First-principles data

Crystal, Space group, System, Functional, Remark, log10 Li self-diffusivity (or upper limit) in MD simulations with a universal machine-learned force field at T = 600 K and 2% Li-site vacancy concentration [cm²/s], "log₁₀ of the MD-simulated 600 K Li ionic conductivity σ (Li vacancy fraction 2%, universal MLIP, may be an upper limit) [S/cm]"
Li3AlF6, R3, "element: Li, temperature: 600, vacancies: 2", "PET-MAD, by classical dynamics", an upper limit, -6.39, -1.12